Calculated properties

PBEsol run on ZrSe2 (Pca21), neutral Zr vacancy, 24-atom cell finished: mean outward displacement of first-shell atoms from the defect site = 0.129 Å, largest displacement of a host atom = 0.654 Å
PBEsol run on NaLaS₂ (I4₁/amd, No. 141), (110) facet, 6.1 Å thick film finished: γ_surf = 0.9 J/m²